First-principles data

Si(SiH₃)(OH)₂-SiH₃ + 2 HF (aqueous Si–Si cleavage, Si cluster model), explicit solvation by 3 extra waters, 1 molar etchant in preassociated form, associative channel by DLPNO-CCSD(T)/CBS//B3LYP-D4 plus ωB97M-V/SMD solvation (remark: this method missed its lab check) => free energy of activation ΔG_act (25 °C, max. rise from reactants or any prior minimum) 86.9 kJ mol⁻¹, decadic logarithm of the Eyring–Polanyi rate per bond in s⁻¹ at 25 °C with the pre-formed etchant complex at 1 mol dm⁻³ -2.4
aqueous cleavage of the Si-O bond of Si(OH)3-OCH3 (a cluster model of deposited SiO2) by HF, explicit solvation by 3 further H2O, 1 mol dm⁻³ etchant, by an associative mechanism by LC-ωPBE-D3(BJ)/SMD//B3LYP-D4 (remark: this method missed its lab check) => free energy of activation ΔG_act (25 °C, max. rise from reactants or any prior minimum) 68.1 kJ mol⁻¹, decadic logarithm of the Eyring–Polanyi rate per bond in s⁻¹ at 25 °C with etchant at 1 mol dm⁻³ 0.9
Si-N bond breaking in silicon nitride (modeled by the cluster Si(NHSiH₃)₂(OH)-NHSiH₃) by an aqueous HF/HOAc etchant, explicit solvation by 3 extra waters, 1 molar etchant in preassociated form, associative channel by ωB97M-V/C-PCM//B3LYP-D4 (remark: this method missed its lab check; ωB97M-V's Si-N barriers are far below those from measured etch rates) => free energy of activation ΔG_act (25 °C, max. rise from reactants or any prior minimum) 43.1 kJ mol⁻¹, decadic logarithm of the Eyring–Polanyi rate per bond in s⁻¹ at 25 °C with the pre-formed etchant complex at 1 mol dm⁻³ 5.2
Si–N bond cleavage by H2O, aided by H₂PO₄⁻(aq), in the Si(NH₂)₂(OH)-NHSiH₃ cluster model of silicon nitride, extra explicit waters: 3, etchant: 1 M, mechanism: associative, path: alternative to the lowest found by ωB97M-V/C-PCM//B3LYP-D4 (remark: this method missed its lab check; ωB97M-V's Si-N barriers are far below those from measured etch rates) => free energy of activation ΔG_act (25 °C, max. rise from reactants or any prior minimum) 59.5 kJ mol⁻¹